| Formula | Space group | System | Functional | Remark | 2p binding-energy shift of V with respect to vanadium (V) on a Si site, q = +1 [eV] |
|---|---|---|---|---|---|
| 4H-silicon carbide | P6_3mc, no. 186 | P-on-C substitution complexed with a vanadium-on-Si substitution, 4H polytype, charge +2, on the C site with 4 Si at 1.89 Å and the Si site with 4 C at 1.88 to 1.89 Å, atom: V with 4 C at 1.90 to 2.31 Å, 1 P at 2.34 Å and 3 Si at 2.62 to 2.63 Å, part of the defect | PBEsol ΔSCF on r²SCAN geometries | such values missed their lab check, which had only other elements; less sure, as charge may have moved towards the hole | 0.13 |